First-principles data

* chalcopyrite BeSiSb2 (I-42d, tetragonal): r²SCAN's bands fitted to HSE06's (with spin-orbit coupling) band gap of the bands used, in HSE06 with spin-orbit coupling 0.63 eV
* tetragonal YTlSn (I41/amd, tetragonal): r²SCAN+rVV10 spin polarisation of the current, negative for the minority spin 0.00 %, root-mean-square Fermi velocity 6.37 10⁵ m/s, lowest plasma frequency of any direction 3.34 eV, resistivity times mean free path 20.7 10⁻¹⁶ Ω m², resistivity times mean free path, along the best axis 17.7 10⁻¹⁶ Ω m², resistivity times mean free path, along the worst axis 31.7 10⁻¹⁶ Ω m²
* Hg3BeSe4 (I-42m): r2SCAN bulk modulus 56 GPa
* orthorhombic Hf2Zn3 (Cmcm, orthorhombic): r2SCAN bulk modulus 122 GPa
* trigonal Fe2Co3Ga (P-3m1, trigonal): r²SCAN+DMFT at 600 K with a fixed double counting, paramagnetic, with an assumed rate for phonons resistivity at 600 K by DMFT 163 μΩ cm, Seebeck coefficient at 600 K by DMFT -13.7 μV/K
* rhombohedral MgNi4O8 (R-3m, rhombohedral), gap: HSE06, wavelength: 290, period: 150, width: 45, height: 225: r²SCAN+U with the gap of HSE06, with independent particles film's refractive index n at 290 nm 2.71, film's extinction coefficient k at 290 nm 2.21
* perovskite TbVO3 (Pnma, orthorhombic): r²SCAN+U with independent particles and r²SCAN+U's gap spread of the onset of absorption between polarisations 0.08 eV, electronic permittivity by independent particles 5.47, absorption coefficient at 589 nm 0.21 per μm, limiting solar efficiency of a film 30 nm thick 6.05 %
* cubic LaIn3 (Pm-3m, cubic): r2SCAN bulk modulus 55 GPa
* monoclinic CuGaTeS (0 1 0) surface (Cc, monoclinic): r2SCAN surface energy 0.4 J/m²
* D03 Fe3Co (Fm-3m): r2SCAN shear modulus 100 GPa, Young's modulus 258 GPa
* cubic KAlO2 (potassium aluminate) (Fd-3m, cubic): r2SCAN density 2.56 g/cm³, energy above competing phases 80 meV/atom, cohesive energy 5.26 eV/atom
* monoclinic Ni3In4 (C2/m, monoclinic): G0W0@r²SCAN lifetime of electrons at 2 eV by G0W0 7.5 fs, inelastic mean free path of electrons at 2 eV by G0W0 7.0 nm, inelastic mean free path of electrons at 5 eV by G0W0 2.5 nm, lifetime of holes at 2 eV by G0W0 2.5 fs, inelastic mean free path of holes at 2 eV by G0W0 0.3 nm
* cubic CuAl5S8 (F-43m, cubic): perturbation theory (r²SCAN) electronic permittivity, as AMSET was given it 6.1
* tetragonal AgCd2AlS4 (I-42m, tetragonal): r²SCANh theoretical band gap 2.5 eV
* orthorhombic ZrSe5 (Cmcm, orthorhombic): rev-vdW-DF2 energy of formation -0.7 eV per atom
* hexagonal Mn2Co3Si (P63/mmc, hexagonal), double counting: fixed, bands: r2scan, kelvin: 600: r²SCAN+DMFT at 600 K with a fixed double counting, paramagnetic, with an assumed rate for phonons resistivity at 600 K by DMFT 110 μΩ cm, paramagnet's Seebeck coefficient at 600 K by DMFT 4 μV/K